Nd3Cu4Ge4 (Immm), (121) surface / PET-MAD / adsorption energy of whole H2 by a learned potential, which relaxed the structures: -0.13 eV / energy of H2's fragments side by side by a learned potential, which relaxed the structures: -0.79 eV
Mn₃InC (Pm3̄m), (100) surface / PET-MAD / adsorption energy of whole H2 by a learned potential, which relaxed the structures: -0.61 eV
ErNi₂Ge₂ (I4/mmm), (103) surface / PET-MAD / adsorption energy of whole H2 by a learned potential, which relaxed the structures: -0.36 eV